Calculated properties

Compound, Symmetry, Case, Method, Remark, Result
monoclinic HfO2, No. 14, "oxygen-site arsenic (As_O), +1 charge state, on the oxygen site with 3 hafnium neighbors between 2.04 and 2.14 Å", r2SCAN, such values missed their lab check, initial-state O 1s binding-energy shift from the perfect crystal (one atom 4.3 Å from the defect's centre) 0.35 eV; initial-state O 1s binding-energy shift from the perfect crystal (one atom 4.5 Å from the defect's centre) 0.38 eV
low quartz (SiO2), -, "complex of silicon-site zirconium and silicon-site boron (Zr_Si–B_Si), in the q = -1 charge state", r2SCAN, such values missed their lab check, initial-state O 1s binding-energy shift from the perfect crystal (one atom 4.2 Å from the defect's centre) -0.87 eV; initial-state Si 2p binding-energy shift from the perfect crystal (one atom 4.7 Å from the defect's centre) -0.87 eV